First-principles data

CoSc2O4 (Fd-3m) by r2SCAN+U+rVV10 → computed band gap 3.69 eV
Ti6Mg4O4N5 (Cmmm), (010) facet by DFT-r2SCAN → surface energy 1.03 J/m2
Cr2AgF7 (C2/c) by DFT-r2SCAN → density 4.56 g/cm³, energy above competing phases 7 meV/atom, cohesive energy 4.32 eV/atom
Ta3IrBa3RbCsO13 (Cmcm) by r2SCAN+rVV10 → shear modulus 64 GPa, Young's modulus 162 GPa
Mo13C10 (Pmm2), spin-unpolarized by DFT-r2SCAN → formation energy -0.02 eV/atom
V3Fe (Fm-3m) by DFT-r2SCAN → density 6.89 g/cm³, energy above competing phases 23 meV/atom, cohesive energy 4.73 eV/atom, states at Fermi level 0.66 per eV per atom
WCs3AsSe3 (Pnma) by DFT-r2SCAN → net magnetic moment 0.00 μB/atom
Ti6Co7Al16 (Fm-3m), (331) surface by DFT-r2SCAN → surface energy 2.09 J/m2